TiGeO4 (Cmmm) by r2SCAN, under hydrostatic pressure => bulk modulus under hydrostatic pressure 236 GPa